Computed values

Q: What does r2SCAN shifted to the HSE06 gap give for Sr3La2PuN6 (C2/m)?
A: The refractive index at long wavelengths is 2.75, the electronic permittivity is 7.54, the refractive index at 589 nm is 2.95, the birefringence at long wavelengths is 0.235, the birefringence at 589 nm is 0.416 and the onset of direct absorption at 1 per μm is 1.56 eV.

Q: What does r2SCAN shifted to the HSE06 gap give for MgAl(HPO4)(PO4)·2H2O (#4)?
A: The refractive index at long wavelengths is 1.53, the electronic permittivity is 2.35, the refractive index at 589 nm is 1.54, the birefringence at long wavelengths is 0.027, the birefringence at 589 nm is 0.027 and the Abbe number is 90.

Task: estimate the r2SCAN+rVV10 shifted to the HSE06 gap result for AuCs2HI6 (#139).
Answer: refractive index at long wavelengths 2.39, electronic permittivity 5.70, refractive index at 589 nm 2.99, birefringence at long wavelengths 0.353, birefringence at 589 nm 0.981 and onset of direct absorption at 1 per μm 1.65 eV

Task: estimate the r2SCAN shifted to the HSE06 gap result for MgCaSrBaSi2O8 (#156).
Answer: refractive index at long wavelengths 1.75, electronic permittivity 3.06, refractive index at 589 nm 1.77, birefringence at long wavelengths 0.039, birefringence at 589 nm 0.040 and Abbe number 59

Task: estimate the r2SCAN+rVV10 shifted to the HSE06 gap result for C13H13OP (Pc).
Answer: refractive index at long wavelengths 1.79, electronic permittivity 3.20, refractive index at 589 nm 1.83, birefringence at long wavelengths 0.301, birefringence at 589 nm 0.340 and Abbe number 24

Q: What does r2SCAN+rVV10 shifted to the HSE06 gap give for rubidium auride oxide (#194)?
A: The refractive index at long wavelengths is 2.09, the electronic permittivity is 4.38, the refractive index at 589 nm is 2.55, the birefringence at long wavelengths is 0.078, the birefringence at 589 nm is 0.298 and the onset of direct absorption at 1 per μm is 2.08 eV.

Task: estimate the r2SCAN shifted to the HSE06 gap result for the Cs-Rb-Zn-Sn compound Cs3RbZn2Sn2 (#6).
Answer: refractive index at long wavelengths 3.04, electronic permittivity 9.24, refractive index at 589 nm 3.69, birefringence at long wavelengths 0.665, birefringence at 589 nm 1.269 and onset of direct absorption at 1 per μm 1.00 eV

Task: estimate the r2SCAN+rVV10 shifted to the HSE06 gap result for gadolinium chloride (Gd2Cl5) (#11).
Answer: refractive index at long wavelengths 2.22, electronic permittivity 4.92, refractive index at 589 nm 2.47, birefringence at long wavelengths 0.332, birefringence at 589 nm 1.016 and onset of direct absorption at 1 per μm 1.50 eV

Task: estimate the r2SCAN+rVV10 shifted to the HSE06 gap result for C2H10CeCl3O3 (P-1).
Answer: refractive index at long wavelengths 1.57, electronic permittivity 2.46, refractive index at 589 nm 1.58, birefringence at long wavelengths 0.055, birefringence at 589 nm 0.057 and Abbe number 78

Q: What does r2SCAN shifted to the HSE06 gap give for potassium sodium dysprosium fluoride (K2NaDyF6) (#87)?
A: The refractive index at long wavelengths is 1.41, the electronic permittivity is 1.99, the refractive index at 589 nm is 1.42, the birefringence at long wavelengths is 0.004, the birefringence at 589 nm is 0.004 and the Abbe number is 99.

Q: What does r2SCAN+rVV10 shifted to the HSE06 gap give for Sr2YGaTe5 (Cmc21)?
A: The refractive index at long wavelengths is 2.79, the electronic permittivity is 7.78, the refractive index at 589 nm is 3.05, the birefringence at long wavelengths is 0.150, the birefringence at 589 nm is 0.180 and the onset of direct absorption at 1 per μm is 1.33 eV.

Task: estimate the r2SCAN+rVV10 shifted to the HSE06 gap result for Li2YScTe4 (P2/m).
Answer: refractive index at long wavelengths 2.86, electronic permittivity 8.18, refractive index at 589 nm 3.46, birefringence at long wavelengths 0.182, birefringence at 589 nm 0.526 and onset of direct absorption at 1 per μm 2.19 eV

Task: estimate the r2SCAN+rVV10 shifted to the HSE06 gap result for cesium hexachlororhenate (#225).
Answer: refractive index at long wavelengths 1.84, electronic permittivity 3.38, refractive index at 589 nm 1.88, Abbe number 22, onset of direct absorption at 1 per μm 3.25 eV and calculated onset above band gap 0.29 eV

Task: estimate the r2SCAN+rVV10 shifted to the HSE06 gap result for C9H9N3O5 (P21).
Answer: refractive index at long wavelengths 1.82, electronic permittivity 3.31, refractive index at 589 nm 1.89, birefringence at long wavelengths 0.331, birefringence at 589 nm 0.384 and Abbe number 13

Task: estimate the r2SCAN+U shifted to the HSE06 gap result for bismuth nickel palladium oxide (Bi2NiPdO6) (#14).
Answer: refractive index at long wavelengths 2.87, electronic permittivity 8.25, refractive index at 589 nm 3.50, birefringence at long wavelengths 0.158, birefringence at 589 nm 0.386 and onset of direct absorption at 1 per μm 1.93 eV

Q: What does r2SCAN+rVV10 shifted to the HSE06 gap give for bismuth magnesium selenide (Bi2MgSe4) (#227)?
A: The refractive index at long wavelengths is 3.17, the electronic permittivity is 10.0, the refractive index at 589 nm is 3.75, the onset of direct absorption at 1 per μm is 2.40 eV, the calculated onset above band gap is 0.63 eV and the onset of direct absorption at 10 per μm is 2.65 eV.

Q: What does r2SCAN+U+rVV10 shifted to the HSE06 gap give for C12H22Cl2CoN2O12 (P-1)?
A: The refractive index at long wavelengths is 1.67, the electronic permittivity is 2.80, the refractive index at 589 nm is 1.71, the birefringence at long wavelengths is 0.334, the birefringence at 589 nm is 0.381 and the Abbe number is 25.

Q: What does r2SCAN shifted to the HSE06 gap give for strontium copper magnesium oxide (SrCuMg30O32) (#123)?
A: The refractive index at long wavelengths is 1.66, the electronic permittivity is 2.75, the refractive index at 589 nm is 1.67, the birefringence at long wavelengths is 0.012, the birefringence at 589 nm is 0.015 and the Abbe number is 73.

Task: estimate the r2SCAN shifted to the HSE06 gap result for strontium calcium neptunium oxide (SrCaNp2O8) (#13).
Answer: refractive index at long wavelengths 2.22, electronic permittivity 4.91, refractive index at 589 nm 2.32, birefringence at long wavelengths 0.171, birefringence at 589 nm 0.204 and Abbe number 14

Q: What does r2SCAN+rVV10 shifted to the HSE06 gap give for yttrium nickel bromide (Y6NiBr10) (#2)?
A: The refractive index at long wavelengths is 2.63, the electronic permittivity is 6.93, the refractive index at 589 nm is 1.69, the birefringence at long wavelengths is 0.143, the birefringence at 589 nm is 0.222 and the onset of direct absorption at 1 per μm is 0.97 eV.

Task: estimate the r2SCAN+rVV10 shifted to the HSE06 gap result for Sr2ZnBr6 (P21/c).
Answer: refractive index at long wavelengths 1.91, electronic permittivity 3.64, refractive index at 589 nm 1.95, birefringence at long wavelengths 0.015, birefringence at 589 nm 0.016 and Abbe number 32

Task: estimate the r2SCAN shifted to the HSE06 gap result for Ga3BN4 (#8).
Answer: refractive index at long wavelengths 2.23, electronic permittivity 4.96, refractive index at 589 nm 2.28, birefringence at long wavelengths 0.038, birefringence at 589 nm 0.042 and Abbe number 30

Task: estimate the r2SCAN+U shifted to the HSE06 gap result for MnTcO4Br (C2/m).
Answer: refractive index at long wavelengths 2.09, electronic permittivity 4.37, refractive index at 589 nm 2.37, birefringence at long wavelengths 0.031, birefringence at 589 nm 0.147 and onset of direct absorption at 1 per μm 2.18 eV

Task: estimate the r2SCAN shifted to the HSE06 gap result for FrTaTeO6 (P312).
Answer: refractive index at long wavelengths 1.80, electronic permittivity 3.23, refractive index at 589 nm 1.83, birefringence at long wavelengths 0.090, birefringence at 589 nm 0.102 and Abbe number 34

Task: estimate the r2SCAN+rVV10 shifted to the HSE06 gap result for C10H8F5O4Re (#2).
Answer: refractive index at long wavelengths 1.80, electronic permittivity 3.25, refractive index at 589 nm 1.86, birefringence at long wavelengths 0.209, birefringence at 589 nm 0.246 and Abbe number 18

Task: estimate the r2SCAN shifted to the HSE06 gap with spin–orbit coupling result for Li7AuN2 (Cmmm).
Answer: refractive index at long wavelengths 3.86, electronic permittivity 14.9, refractive index at 589 nm 3.86, birefringence at long wavelengths 1.898, birefringence at 589 nm 1.123 and onset of direct absorption at 1 per μm 0.23 eV

Task: estimate the r2SCAN shifted to the HSE06 gap result for Pb2O3 (R-3).
Answer: refractive index at long wavelengths 2.27, electronic permittivity 5.14, refractive index at 589 nm 2.43, birefringence at long wavelengths 0.083, birefringence at 589 nm 0.064 and Abbe number 8.7

Q: What does r2SCAN+rVV10 shifted to the HSE06 gap give for potassium indium iodide (K3In2I5) (#12)?
A: The refractive index at long wavelengths is 2.05, the electronic permittivity is 4.21, the refractive index at 589 nm is 2.18, the birefringence at long wavelengths is 0.047, the birefringence at 589 nm is 0.081 and the Abbe number is 10.

Q: What does r2SCAN shifted to the HSE06 gap give for Ba2As2O5 (#14)?
A: The refractive index at long wavelengths is 1.94, the electronic permittivity is 3.75, the refractive index at 589 nm is 1.98, the birefringence at long wavelengths is 0.126, the birefringence at 589 nm is 0.145 and the Abbe number is 27.

Q: What does r2SCAN+rVV10 shifted to the HSE06 gap give for TiSeO3F2 (P21/c)?
A: The refractive index at long wavelengths is 1.92, the electronic permittivity is 3.70, the refractive index at 589 nm is 1.98, the birefringence at long wavelengths is 0.142, the birefringence at 589 nm is 0.157 and the Abbe number is 23.

Task: estimate the r2SCAN+rVV10 shifted to the HSE06 gap result for Cs2SnBr5Cl (I4mm).
Answer: refractive index at long wavelengths 1.87, electronic permittivity 3.49, refractive index at 589 nm 1.93, birefringence at long wavelengths 0.023, birefringence at 589 nm 0.030 and onset of direct absorption at 1 per μm 2.94 eV

Q: What does r2SCAN+U shifted to the HSE06 gap give for NiS2O8 (#146)?
A: The refractive index at long wavelengths is 1.88, the electronic permittivity is 3.53, the refractive index at 589 nm is 1.84, the birefringence at long wavelengths is 0.034, the birefringence at 589 nm is 0.044 and the onset of direct absorption at 1 per μm is 1.65 eV.